According to r2SCAN shifted to the HSE06 gap, Na$_2$CrH$_5$ (space group Pnma, #62) has a static refractive index n(0) of 1.82, a high-frequency relative permittivity of 3.30, a real part of the complex refractive index at 589 nm of 1.87, a static electronic birefringence of 0.036, a refractive-index anisotropy at 589 nm of 0.044 and an Abbe no. of 23.
At the r2SCAN+rVV10 level, CuAuIn$_2$Se$_4$ (space group I$\bar{4}$2m, #121) shows a theoretical band gap with SOC of 0.00 eV.